Simulation summary

Formula & Space group & Case & Method & Remark & Nearest-neighbour F–Al distance, charge state +3 [Å] \\
\hline
YAl$_3$N$_4$ (yttrium aluminum nitride) & Cm & F in an interstitial position, alloy with ordered site occupancies & r2SCAN & the guest may have taken a host atom's site; this charge state isn't settled & 1.92 \\